Task: estimate the rev-vdW-DF2 result for PbAs2S2Te2 (R3m) (on the lattice of PbSb2S2Te2).
Answer: mean distance to the nearest neighbour 2.874 Å and mean distance from the As site to its first shell of neighbours 2.840 Å

Task: estimate the MACE-MPA-0 (machine-learned potential) result for tetragonal ordered PbS₀.₂Se₀.₈ (I4/mmm, #139).
Answer: formation energy -0.57 eV/atom

Task: estimate the LAK result for tetragonal CaLi₄Se₂I₂ (P4/mmm, #123).
Answer: electron effective mass 0.62 m_e

Task: estimate the DFT (LDA) result for hexagonal BN (P-6m2, #187) (biaxially strained by +3% in the (0001) plane).
Answer: energy relative to the unstrained cell 50.81 meV/atom and mean in-plane stress, positive in tension 30.25 GPa

Task: estimate the DFT-r2SCAN result for monoclinic Al₄NPAs₂ (Cm, #8) (biaxially strained by -3% in the (001) plane).
Answer: energy relative to the unstrained cell 17.94 meV/atom and mean in-plane stress, positive in tension -5.238 GPa

Task: estimate the DFT-PBE result for tetragonal MnSe (I-4m2, #119).
Answer: lattice constant a 4.143 Å, lattice constant c 5.700 Å, density 4.544 g/cm³ and mean distance to the nearest neighbour 2.515 Å
As measured, MnSe (Fm-3m) has a density of 5.45 g/cm³.

Q: What does DFT-r2SCAN give for Hf3ZrSe8 (Amm2) (-1% biaxial strain in the (001) plane)?
A: The computed smallest direct gap is 0.500 eV.

Q: What does DFT-PBEsol give for Hf4Co7Ge6 (Im-3m)?
A: The density of states within about 0.4 eV of the Fermi level is 0.442 states/eV per atom.